Calculations on ZrBi₂CaO₆ (space group R3) (at 4.5 GPa) with HSE06 yield a theoretical band gap of 4.25 eV.